DFT results

| Formula | Space group | Case | Method | Remark | Result |
|---|---|---|---|---|---|
| a-Al2O3 (7.2 OH/nm²) | - | reaction O-H* + AlMe3 → O-AlMe2* + CH4 (AlMe3 = trimethylaluminium) at a full inhibitor layer of (dimethylamino)trimethylsilane (bound by SiMe3(NMe2) + H* → SiC3H9* + C2H7N; 2.7 per nm²), less one molecule per cell,, 1.11 nm² surface unit cell, gas-phase pressure of 10 Pa | transition-state theory on rev-vdW-DF2//r²SCAN+rVV10 | not checked against measurements; one patch of a glass that a learned potential made; the slab has a lower form; with estimated vibrations | log10 of the net rate per site in s⁻¹, ignoring competing reactions (150 °C) 4.5; log10 of the net rate per site in s⁻¹, ignoring competing reactions (250 °C) 4.4; log10 of the net rate per site in s⁻¹, ignoring competing reactions (350 °C) 4.4 |
| gaseous Zn(MeCp)⁺ | - | singlet, cation of: (methylcyclopentadienyl)zinc | ωB97X-D3(BJ) | - | zero-point energy 3.054 eV |
| a-SiO2 (4.1 OH/nm²) | - | reaction O-H* + MoCl5 → O-MoCl4* + HCl at a full inhibitor layer of methanesulfonic acid (bound by MeSO3H + OH* → CH3SO3* + H2O; 3.4 per nm²), less one molecule per cell,, supercell area of 1.45 nm² | r²SCAN+rVV10 | an unconfirmed saddle; one patch of a glass that a learned potential made; the slab has a lower form | reacting H-Cl distance at the transition state 1.39 Å; reacting Mo-O distance at the transition state 2.09 Å; reacting O-H distance at the transition state 1.53 Å; reacting Mo-Cl distance at the transition state 2.59 Å |
| 4H-SiC | - | H at an interstitial site next to N at an interstitial site, 4H polytype, charge 0, Cs symmetry, local vibrational mode: the highest of 8, mainly a stretch of C-H | DFT (r2SCAN) | - | harmonic wavenumber 2965 cm-1; harmonic wavenumber (D in place of the defect's H) 2169 cm-1; harmonic wavenumber (¹³C in place of ¹²C at a C 1.09 Å from the defect's H) 2957 cm-1 |
| gas-phase reaction Si(CH3)3(N(CH3)2) + SiF(OH)(OSiH3)2 → Si(CH3)3(OSiF(OSiH3)2) + HN(CH3)2 | - | second reactant: a molecular model of a silanol beside a fluoride; surface modeled: silica | PBE0-D3(BJ)//ωB97X-D3(BJ) | not checked against measurements | activation enthalpy at 298 K (from separated reactants, singlet path) 15.1 kJ/mol |
| underdense amorphous InGaZnO4 of density 4.75 g/cm³ | - | O atom (bonded to 2 Ga and 1 Zn; 2.70 Å from the defect) at interstitial H (charge -1; as H on metal; nearest metals Ga at 1.6 Å, Ga at 2.0 Å, Ga at 2.8 Å, Zn at 3.3 Å and In at 3.4 Å) | HSE06 on r²SCAN geometries | such values missed their lab check; a learned potential made the glass; usually not the lowest form at this charge | quadrupole coupling C_Q of ¹⁷O 4.59 MHz |
| bare tungsten(110) | - | tetrakis(dimethylamido)hafnium adsorbed on a full inhibitor layer of CF3COOH (bound by CF3COOH → C2OF3* + O* + ½ H2; 3.4 per nm²), 1.48 nm² surface unit cell, gas-phase pressure of 10 Pa | transition-state theory on optB88-vdW//r²SCAN+rVV10 | not checked against measurements; the adsorbed precursor is ionized, so this holds only at about one per cell; with estimated vibrations | log10 of the equilibrium fractional coverage by the intact molecule, ignoring reactions (250 °C) -1.8 |
| an isolated pair of neutral Rb and Te atoms | - | lowest electronic state found, spin-unrestricted | scalar-relativistic r²SCAN | - | net number of unpaired spins (1.3 Å apart) 1; net number of unpaired spins (1.4 Å apart) 1; net number of unpaired spins (1.5 Å apart) 1; net number of unpaired spins (1.6 Å apart) 1; net number of unpaired spins (1.8 Å apart) 1; net number of unpaired spins (2 Å apart) 1 |
| amorphous phase of In-Ga-Zn-O with 3:1:1 cation stoichiometry | - | O atom (bonded to 3 In and 1 Ga; 2.88 Å from the defect) at an O vacancy holding one H (charge -1; as H on metal; the missing O was bonded to 2 In and 2 Zn; nearest metals Ga at 1.6 Å, In at 1.6 Å, Zn at 2.1 Å, Ga at 3.2 Å and Zn at 3.4 Å) | HSE06 on r²SCAN geometries | such values missed their lab check; a learned potential made the glass; it may ionize in a larger cell; metals trap two of the electrons, and in HSE06 such forms are almost never as stable as charge +1 | quadrupole coupling C_Q of ¹⁷O -1.90 MHz |
| amorphous indium-zinc oxide (1:2 In:Zn) | - | O atom (neighbours Zn at 2.00 Å (which has 4 O), In at 2.09 Å (5 O), In at 2.21 Å (6 O), Zn at 2.33 Å (5 O)), pristine, quenched model 1 | HSE06 ΔSCF on r²SCAN geometries | not checked against measurements; a learned potential made the glass | core-level O 1s binding-energy shift (relative to its element's mean in the defect-free film) -0.30 eV |
| Al | Fm-3m, No. 225 | substitutional Cu (Al site) at the 1/2⟨110⟩ dislocation of edge character, b = 1/2⟨110⟩, ξ ∥ ⟨112⟩, (111) glide plane, defect repeated periodically every 9.8 Å along the line | DFT (PBEsol) | - | distance from Cu to its nearest atom (in the bulk) 2.79 Å; Löwdin charge of Cu (in the bulk) 0.82 e |
| gaseous Be(OH)⁻ | - | singlet, anion of: hydroxoberyllium | ωB97X-D3(BJ) | - | harmonic wavenumber (mode 1 of 3 in ascending order) 596 cm-1; harmonic wavenumber (mode 2 of 3 in ascending order) 1032 cm-1; harmonic wavenumber (mode 3 of 3 in ascending order) 3852 cm-1 |
| amorphous phase of In-Ga-Zn-O with 5:1:3 cation stoichiometry | - | O atom (bonded to 2 In and 2 Zn; 3.54 Å from the defect) at interstitial H (charge -1; as H on metal; nearest metals In at 1.8 Å, Zn at 1.9 Å, In at 2.3 Å, Ga at 2.5 Å and Zn at 3.4 Å) | LAK on r²SCAN geometries | such values missed their lab check; a learned potential made the glass; usually not the lowest form at this charge; the sign means little, as η is near 1 | quadrupole coupling C_Q of ¹⁷O 2.20 MHz |
| As-doped Si (Fd-3m, 7.7×10²⁰ cm⁻³, 1.56 at.% substitutional As) | - | periodic arrangement of neutral dopant atoms, cell size and shape as in the undoped r2SCAN bulk | DFT (r2SCAN) | the same calculation in HSE06 missed its lab check | change from spin-orbit coupling in the optical effective mass (undoped host with as many electrons in rigid bands) 0.0 % |
| bare ruthenium(0001) | - | RuO4 adsorbed on a full inhibitor layer of bis(dimethylamino)dimethylsilane (bound by SiMe2(NMe2)2 → SiC6H17N2* + ½ H2; 1.9 per nm²), 1.57 nm² surface unit cell, gas-phase pressure of 10 Pa | transition-state theory on r²SCAN+rVV10 | not checked against measurements; the adsorbed precursor is ionized, so this holds only at about one per cell; with estimated vibrations | log10 of the equilibrium fractional coverage by the intact molecule, ignoring reactions (250 °C) 0.0 |
| the gas-phase reaction SiH(NMe2)3 → Si(NMe2)2 + HNMe2 | - | - | ωB97M(2)//PBE0-D3(BJ) | not checked against measurements | activation enthalpy at 298 K (one step) 299.7 kJ/mol |